Computed values

Formula  Symmetry  Case  Functional  Smallest-magnitude principal value of the ¹³C hyperfine tensor [MHz]  ¹³C hyperfine tensor eigenvalue with the second-largest absolute value [MHz]  Largest-magnitude principal component of the carbon-13 HFC tensor [MHz]  Part of the ¹³C hyperfine constant a_iso due to core-electron spin polarization [MHz]
C  Fd-3m  B on C's site next to O on C's site, charge 0, spin 1/2, about Cs symmetry, nucleus: C with 4 C at 1.53 to 1.55 Å, 2.32 Å from the atom with the most spin, mean of 2 alike  HSE06  37.0  37.4  50.9  -3.82
4H-carborundum  -  defect pair of a substitutional Sc impurity at the Si site and a substitutional Sc impurity at the Si site, 4H polytype, charge -1, spin 1/2, on the quasi-cubic site of Si and the quasi-cubic site of Si, about C1 symmetry, nucleus: C with 4 Si at 1.87 to 1.90 Å, 2.92 Å from the atom with the most spin  HSE06  8.08  8.17  17.4  -2.91